First-principles data

r2SCAN+rVV10 predicts that polar orthorhombic (Pca21) HfO2 with Ce on 12.5% of the cation sites ((001) film at -2% biaxial strain, one quasi-random Hf28Ce4O64 cell, uniform polarization reversal with the polar and spacer layers swapping roles) has a mean anion displacement relative to the cations of 0.559 Å and an effective charge of an anion over its travel of -2.00 e.

r2SCAN+rVV10 gives strontium-doped Hf0.5Zr0.5O2 in the polar Pca2_1 phase, Sr on 3.12% of cation sites with compensating V_O on 1.56% of O sites (film orientation (001), biaxial strain +2%, one Zr16Hf15SrO63 SQS, switching path: uniform, polar ↔ spacer layer swap) a mean anion displacement relative to the cations of 0.491 Å and an effective charge of an anion over its travel of -1.88 e.

r2SCAN+rVV10 gives Hf0.5Zr0.5O2 in space group Pca2₁ (No. 29) ((011) film, 0% biaxial strain, Hf16Zr16O64 SQS cell, homogeneous polarization switching via the tetragonal phase) a mean anion displacement relative to the cations of 0.574 Å and an effective charge of an anion over its travel of -1.96 e.